First-principles data

When Sc3TiAs4 [Pm-3m] is calculated with r2SCAN+rVV10, the heat of formation is -1.43 eV atom⁻¹. When hcp Re [P63/mmc] is calculated with r2SCAN meta-GGA, the heat of formation is 0.00 eV atom⁻¹. When the (10-11) surface of OsB [P63/mmc] is calculated with GGA-PBE, the surface energy σ is 2.09 J/m2. We ran HSE06 hybrid DFT on NaSbClF5 [#1] and found that its calculated smallest valence-to-conduction band separation at the same k-point is 5.51 eV. We ran VASP (PBE+U) on the zinc–arsenic complex in GaN and found that its defect level above the VBM is 1.087 eV and its coefficient of radiative electron capture is 0.776 10⁻¹³ cm³/s. We ran r2SCAN meta-GGA on YNi2Cu3 [#191] and found that its heat of formation is -0.24 eV atom⁻¹. We ran DFT-LDA on ThCu2P2 [#164] and found that its mass density is 8.19 g/cm³ and its total DOS at the Fermi energy is 0.04 per eV per atom. We ran r2SCAN+rVV10 on CsCuAu2S2 [#162] and found that its heat of formation is -0.55 eV atom⁻¹.